Calculated properties

Compound; Symmetry; Case; Theory; Remark; Zero phonon line (electron capture at charge 0) [eV]; Relaxation energy (electron capture at charge 0) [eV]; Mean phonon energy (electron capture at charge 0) [meV]; Lower bound on the Huang Rhys factor (electron capture at charge 0); Classical barrier to nonradiative capture (electron capture at charge 0) [eV]; Emission peak if radiative (electron capture at charge 0) [eV]
cubic yttrium oxide; Ia-3; Ca at the Y position (CaY), on the 8a site with 6 O neighbours at a mean 2.28 Å; HSE; "a lower state may be missing; a charge may not be stable; not checked against measurements"; 5.03; 1.25; 48; 26.2; 2.85; 3.78